First-principles data

## Ra2AmIrO6 (Fm-3m)
DFT-r2SCAN results
optical absorption per unit volume of a small spherical particle in water between 400 and 700 nm: 3.9 μm²/μm³
optical absorption per unit volume of a small spherical particle in water between 700 and 1350 nm: 32 μm²/μm³